[r2SCAN] Cs2Pa3IrO12 (C2/m, monoclinic): absolute local spin moment on Ir including SOC = 0.63 μB
[r2SCAN] NiPd14Cu (Amm2): site-resolved magnetic moment (Ni) = 1.26 μB, site-resolved magnetic moment (Cu) = 0.03 μB
[r2SCAN] ScMn2SiC (Cmcm, orthorhombic): real part of the dielectric constant at a wavelength of 633 nm = 5.2, dielectric loss factor ε″ at 633 nm wavelength = 20
[r²SCAN+rVV10] Cs3PbCd2Br9 (P-3m1): density-of-states mass of conduction electrons = 0.26 m_0, effective density of states in the conduction band at 300 K = 3.4e+18 cm^-3, energy difference between the first and second conduction bands = 1.96 eV, effective hole mass = 0.67 m_0, density-of-states mass md* for holes = 1.0 m_0, VB effective density of states at 300 K = 2.7e+19 cm^-3